Within PBEsol, the (10-10) surface of MgVN2 (R-3m) (film thickness 5.0 Å) is found to have a surface energy σ of 2.32 J/m2.
Within r2SCAN+SOC, BaScP2O8 (P-3m1) is found to have a density of states within about 0.4 eV of the Fermi energy of 0.671 states/eV per atom.